MACE-MPA-0 (machine-learned potential) run on Mo1 Se3 Te1 W1 (No. 156), neutral W-on-Te antisite defect (next to 3 Mo), 36-atom cell, from the pure elements (remark: doubtful: it includes the strain energy of another functional's geometry) finished: defect formation energy = 3.55 eV